Computed values

r2SCAN+rVV10 run on Y4ZnTe3 (Cmmm, no. 65) finished: Vzz at the Zn nucleus = 4.70 ×10²¹ V/m², quadrupole asymmetry parameter for zinc = 0.04, Zn quadrupolar coupling constant CQ (absolute value) = 13.9 MHz, highest NQR transition frequency for Zn = 4.16 MHz
r2SCAN meta-GGA run on Ba3NpN4 (Pmn2_1, no. 31) finished: maximum spin moment within an atomic sphere = 1.01 μ_B, energy change from the most favourable altermagnetic order to the most favourable competing order = -8.7 meV per magnetic atom
r2SCAN meta-GGA run on Pd2Te2Se (P2_1/m, no. 11) finished: elastic stiffness constant C44 = 32.0 GPa, elastic stiffness constant C55 = 14.7 GPa, elastic stiffness constant C66 = 13.7 GPa, elastic stiffness constant C15 = 2.8 GPa, elastic stiffness constant C25 = -1.2 GPa, elastic stiffness constant C35 = 6.2 GPa
r2SCAN+rVV10 run on C12H8INO2 (Fdd2) finished: shortest C–H bond length = 1.08 Å, shortest O–N bond length = 1.23 Å, C–C nearest-neighbor distance = 1.38 Å, shortest C–I bond length = 2.10 Å
r2SCAN meta-GGA run on TlSr2OsO6 (P1, no. 1) finished: average Bader charge of Tl = 0.83 e, average Bader charge of Sr = 1.64 e, average Bader charge of Os = 2.67 e, average Bader charge of O = -1.13 e
r2SCAN+rVV10 run on YAlSe3 (Cm, no. 8) finished: shortest Al–Se bond length = 2.34 Å, shortest Y–Se bond length = 2.81 Å
r2SCAN meta-GGA run on SrCa2TeO6 (R-3) finished: formation energy = -2.53 eV per atom
r2SCAN+rVV10 run on spinel magnesium indium selenide finished: occupation n_5s per In atom = 1.0, normalized first moment of the occupied In 5s projected density of states about the VBM = -5.57 eV, occupation n_5p per In atom = 1.6, occupation n_4p per Se atom = 4.8, normalized first moment of the occupied Se 4p projected density of states about the VBM = -1.89 eV